Simulation summary

1. Cd(0001)/TiAl-terminated antiperovskite-type Ti3AlN(111): r2SCAN+rVV10 work of separation 2.34 J/m², work of adhesion (at most twice the metal's surface energy) 0.92 J/m², contact angle 0 degrees, spacing 2.30 Å
2. ScPt3(111)/LiO(0001) stack: r2SCAN+rVV10 (remark: this method failed a lab check: work of separation) work of separation 1.78 J/m²
3. I4/mcm Mo2B(211) on F-43m LiAlSi(110): r2SCAN+rVV10 shortest distance across 2.23 Å, interface dipole 1.07 eV
4. I4/mmm RbAgO(110) on R-3m Bi2Se3(0001): r2SCAN+rVV10 with HSE06 band edges valence offset (film less substrate) 0.38 eV